Calculated properties

| Compound | System | Theory | Remark | Result |
|---|---|---|---|---|
| (0001) face of ruthenium with 25% of its hcp hollows filled by oxygen in a 2×2 superstructure | Cl atom (bonded to Si) of intact adsorbed SiCl2, coverage 0.99 × 10¹⁴ cm⁻² | r2SCAN ΔSCF on r2SCAN+rVV10 geometries | its lab check passed, but had no case like this; a bond of the surface opens | core-level Cl 2p3/2 binding energy (from the Fermi level, calibrated to one measured line) 198.98 eV |
| hydroxyl-covered monoclinic HfO₂(1̄11) with OH densities of 2.3 nm⁻² (terminal) and 2.3 nm⁻² (bridging) | Cl atom (bonded to Si, and to Hf of the surface) of intact adsorbed SiMe3Cl, coverage 0.76 × 10¹⁴ cm⁻² | HSE06 ΔSCF on r2SCAN+rVV10 geometries | its lab check passed, but had no case like this; at best metastable, as a reacted form is lower | core-level Cl 2p3/2 binding energy (from the vacuum level of the adsorbate-free surface, calibrated to one measured line) 205.26 eV |
| Mo(110) with half a monolayer of O adsorbed at three-fold hollows in a (2×1) pattern | Cl atom (in Cl3MoO; bonded to Mo, and to Mo of the surface; one of 2 alike) of reacted MoOCl4 (split into Cl3MoO (on Mo and O) and Cl (on Mo)), coverage 0.89 × 10¹⁴ cm⁻² | RPBE ΔSCF on r2SCAN+rVV10 geometries | its lab check passed, but had no case like this; other products may be lower | core-level Cl 2p3/2 binding energy (from the Fermi level, calibrated to one measured line) 198.65 eV |
| Si(100)-(2×1), with one H on each dimer atom | Cl atom (bonded to In; one of 3 alike) of intact adsorbed InCl3, coverage 0.85 per nm² | HSE06 ΔSCF on r2SCAN+rVV10 geometries | its lab check passed, but had no case like this; at best metastable, as a reacted form is lower | core-level Cl 2p3/2 binding energy (from the vacuum level of the adsorbate-free surface, calibrated to one measured line) 203.55 eV |
| amorphous InGaZnO₄ with 6.9 OH groups/nm² | Cl atom (bonded to Si; accepting 2 H bonds from O) of intact adsorbed SiH2Cl2, coverage 0.86 × 10¹⁴ cm⁻² | HSE06 ΔSCF on r2SCAN+rVV10 geometries | its lab check passed, but had no case like this; one small patch, and a learned potential made the glass; the surface is metastable, as it has a lower form; at best metastable, as a reacted form is lower | core-level Cl 2p3/2 binding energy (from the vacuum level of the adsorbate-free surface, calibrated to one measured line) 203.48 eV |
| (101) face of alpha-cristobalite SiO₂ with 2.4 O-bound trimethylsilyl groups and 2.4 OH groups per square nanometre | Cl atom (bonded to Ta; Cl-Ta 2.32 Å; one of 4 alike) of intact adsorbed TaCl5, coverage 0.61 × 10¹⁴ cm⁻² | HSE06 ΔSCF on r2SCAN+rVV10 geometries | its lab check passed, but had no case like this; one of several forms of this termination | core-level Cl 2p3/2 binding energy (from the vacuum level of the adsorbate-free surface, calibrated to one measured line) 203.94 eV |
| surface-hydroxylated (0001) α-Al₂O₃ (areal density of bridging OH = 15.3 nm⁻²) | Cl atom (in Cl4Ta; bonded to Ta; accepting an H bond from O; one of 4 alike) of the adsorbed product of the step O-H* + TaCl5 → O-TaCl4* + HCl, coverage 0.73 × 10¹⁴ cm⁻² | r2SCAN ΔSCF on r2SCAN+rVV10 geometries | its lab check passed, but had no case like this; the product may have lower forms | core-level Cl 2p3/2 binding energy (from the vacuum level of the adsorbate-free surface, calibrated to one measured line) 202.44 eV |
| CoSi₂(111) (bare, Si-Co-Si termination) | Cl atom (bonded to Si and Co of the surface) of reacted SiMe2Cl2 (split into C2H6ClSi (on Co) and Cl (on Co and Si)), coverage 0.91 × 10¹⁴ cm⁻² | RPBE ΔSCF on r2SCAN+rVV10 geometries | its lab check passed, but had no case like this; other products may be lower | core-level Cl 2p3/2 binding energy (from the Fermi level, calibrated to one measured line) 198.84 eV |